{"compound": "Co2TeSe3", "space_group": "C2/m", "method": "r2SCAN+rVV10", "Vzz(Te) [×10²¹ V/m²]": -10.0, "asymmetry parameter of the electric field gradient at Te": 0.87}